Simulation summary

Crystal, System, Method, Remark, Jump barrier into an adjacent nickel vacancy [eV]
Nb on Ni's site in amorphous Ni50Ta50, mean over sites, PBEsol on r2SCAN geometries, not checked against measurements; a learned potential made the glass; some hops end in hardly any well; only 1 site gave a value; sites were chosen for an easy hop of the host's atom, 2.77